Computed values

According to PBE+D3(BJ), epsilon-InSe (biaxially strained by +1.5% in the (0001) plane) has an atomic volume of 30 Å³ per atom.